amorphous In-Zn oxide (In:Zn = 2:1), O atom (bonded to 4 In; 3.93 Å from the defect) at an O vacancy (charge +2; the missing O was bonded to 3 In; nearest metals In at 1.9 Å, In at 2.2 Å, In at 2.5 Å, In at 3.0 Å and In at 3.2 Å) by r2SCAN (remark: such values missed their lab check; a learned potential made the glass) => quadrupole coupling C_Q of ¹⁷O 2.38 MHz, field-gradient asymmetry η 0.75
amorphous In-Ga oxide (In:Ga = 2:1), O atom (bonded to 3 In at 2.06 to 2.28 Å), defect-free, quenched sample 3 by HSE06 on r²SCAN geometries (remark: such values missed their lab check; a learned potential made the glass) => quadrupole coupling C_Q of ¹⁷O 6.68 MHz
InGaZnO$_4$ (amorphous, low density, 5.24 g/cm³), O atom (bonded to 2 In and 1 Zn; 2.86 Å from the defect) at interstitial H (charge +1; as a hydroxyl; nearest metals Zn at 2.5 Å, In at 2.7 Å, Zn at 3.0 Å, Zn at 3.1 Å and Ga at 3.4 Å) by r2SCAN (remark: such values missed their lab check; a learned potential made the glass; includes a lasting rearrangement of the glass) => quadrupole coupling C_Q of ¹⁷O 3.92 MHz, field-gradient asymmetry η 0.04
amorphous In-Ga-Zn-O (In:Ga:Zn = 2:1:2), O atom (bonded to 1 In, 1 Ga and 2 Zn at 1.80 to 2.23 Å), quenched structure 6, no defects by r2SCAN (remark: such values missed their lab check; a learned potential made the glass) => quadrupole coupling C_Q of ¹⁷O -2.64 MHz, field-gradient asymmetry η 0.86
amorphous oxide of Ga and Zn in the atomic ratio 2:1, O atom (bonded to 3 Ga at 1.91 to 1.93 Å), quenched structure 8, no defects by HSE06 on r²SCAN geometries (remark: such values missed their lab check; a learned potential made the glass) => quadrupole coupling C_Q of ¹⁷O 6.41 MHz
amorphous In-Ga-Zn oxide (In:Ga:Zn = 2:1:3), O atom (bonded to 1 In, 1 Ga and 1 Zn; 3.21 Å from the defect) at an O vacancy holding one H (charge -1; as H on metal; the missing O was bonded to 1 Ga and 3 Zn; nearest metals Ga at 1.8 Å, Zn at 1.9 Å, Zn at 2.5 Å, Zn at 2.9 Å and Zn at 3.3 Å) by LAK on r²SCAN geometries (remark: such values missed their lab check; a learned potential made the glass; it may ionize in a larger cell; metals trap two of the electrons, and in HSE06 such forms are almost never as stable as charge +1) => quadrupole coupling C_Q of ¹⁷O 4.76 MHz
amorphous oxide of Ga and Zn in the atomic ratio 1:1, O atom (bonded to 3 Ga; 2.84 Å from the defect) at interstitial H (charge -1; as a hydroxyl; nearest metals Zn at 2.4 Å, Ga at 2.5 Å, Ga at 2.6 Å, Zn at 2.6 Å and Ga at 2.9 Å) by HSE06 on r²SCAN geometries (remark: such values missed their lab check; a learned potential made the glass; metals trap two of the electrons) => quadrupole coupling C_Q of ¹⁷O 6.13 MHz
amorphous In-Ga-Zn-O (In:Ga:Zn = 1:4:1), O atom (bonded to 1 In and 2 Ga; 3.69 Å from the defect) at an O vacancy holding one H (charge -1; as H on metal; the missing O was bonded to 1 In and 2 Ga; nearest metals Ga at 1.8 Å, Ga at 2.0 Å, In at 2.5 Å, Zn at 3.3 Å and Ga at 3.4 Å) by HSE06 on r²SCAN geometries (remark: such values missed their lab check; a learned potential made the glass; it may ionize in a larger cell; metals trap two of the electrons, and in HSE06 such forms are almost never as stable as charge +1) => quadrupole coupling C_Q of ¹⁷O 6.58 MHz
amorphous In-Ga-Zn-O (In:Ga:Zn = 10:1:1), O atom (bonded to 2 In and 1 Ga; 3.73 Å from the defect) at interstitial H (charge +1; as a hydroxyl; nearest metals In at 2.6 Å, In at 2.6 Å, Zn at 2.7 Å, In at 2.8 Å and In at 3.3 Å) by HSE06 on r²SCAN geometries (remark: such values missed their lab check; a learned potential made the glass) => quadrupole coupling C_Q of ¹⁷O 4.26 MHz
amorphous oxide of In and Ga in the atomic ratio 3:1, O atom (bonded to 2 In and 1 Ga at 1.82 to 2.25 Å), quenched structure 7, no defects by HSE06 on r²SCAN geometries (remark: such values missed their lab check; a learned potential made the glass) => quadrupole coupling C_Q of ¹⁷O 5.27 MHz
amorphous oxide of In and Zn in the atomic ratio 1:5, O atom (bonded to 1 In and 3 Zn; 2.56 Å from the defect) at interstitial H (charge -1; as H on metal; nearest metals In at 1.8 Å, Zn at 1.8 Å, Zn at 2.8 Å, Zn at 2.9 Å and Zn at 3.0 Å) by r2SCAN (remark: such values missed their lab check; a learned potential made the glass; usually not the lowest form at this charge) => quadrupole coupling C_Q of ¹⁷O 2.39 MHz, field-gradient asymmetry η 0.46
amorphous In-Ga-Zn oxide (In:Ga:Zn = 3:2:1), O atom (bonded to 2 In and 2 Ga; 3.33 Å from the defect) at an O vacancy (charge +2; the missing O was bonded to 1 In, 2 Ga and 1 Zn; nearest metals In at 2.3 Å, Zn at 2.4 Å, Ga at 2.6 Å, Ga at 2.7 Å and Ga at 3.1 Å) by HSE06 on r²SCAN geometries (remark: such values missed their lab check; a learned potential made the glass; the sign means little, as η is near 1) => quadrupole coupling C_Q of ¹⁷O 3.82 MHz
amorphous In-Ga-Zn oxide (In:Ga:Zn = 5:1:6), O atom (bonded to 1 In and 3 Zn at 1.89 to 2.16 Å), defect-free, quenched sample 7 by r2SCAN (remark: such values missed their lab check; a learned potential made the glass) => quadrupole coupling C_Q of ¹⁷O -2.76 MHz, field-gradient asymmetry η 0.12
amorphous In-Ga-Zn-O (In:Ga:Zn = 1:2:1), O atom (bonded to 1 In, 1 Ga and 1 Zn; 3.27 Å from the defect) at an O vacancy (charge +2; the missing O was bonded to 2 Ga and 2 Zn; nearest metals Ga at 2.1 Å, Zn at 2.2 Å, Zn at 2.5 Å, Ga at 2.6 Å and Ga at 3.4 Å) by HSE06 on r²SCAN geometries (remark: such values missed their lab check; a learned potential made the glass) => quadrupole coupling C_Q of ¹⁷O 2.73 MHz
amorphous oxide of In and Ga in the atomic ratio 1:5, O atom (bonded to 3 Ga; 1.57 Å from the defect) at interstitial H (charge +1; as a hydroxyl; nearest metals Ga at 2.4 Å, Ga at 2.5 Å, Ga at 2.6 Å, In at 2.8 Å and Ga at 2.8 Å) by LAK on r²SCAN geometries (remark: such values missed their lab check; a learned potential made the glass) => quadrupole coupling C_Q of ¹⁷O 4.08 MHz
amorphous In-Ga-Zn oxide (In:Ga:Zn = 5:1:3), O atom (bonded to 1 In and 3 Zn; 3.88 Å from the defect) at interstitial H (charge -1; as a hydroxyl; nearest metals In at 2.3 Å, Zn at 2.5 Å, In at 2.5 Å, In at 2.7 Å and Zn at 3.0 Å) by r2SCAN (remark: such values missed their lab check; a learned potential made the glass; metals trap two of the electrons, and in HSE06 such forms are almost never as stable as charge +1; includes a lasting rearrangement of the glass) => quadrupole coupling C_Q of ¹⁷O 3.54 MHz, field-gradient asymmetry η 0.62